Calculated properties

Compound	Space group	System	Functional	Minimum P-Co distance [Å]	d(P–V_Co) with the vacancy at the nearest ideal Co site [Å]
Co (cobalt)	Fm-3m, #225	P bound to a monovacancy, FM, P coordinated by 12 Co	RPBE	2.52	0.00